Compound; Symmetry; Theory; Result
PdBe5; F-43m; r²SCAN; formation energy per atom -0.32 eV/atom
half-Heusler LiMgP; F-43m; r²SCAN; "density 1.92 g/cm³; formation energy with respect to competing phases -88 meV per atom"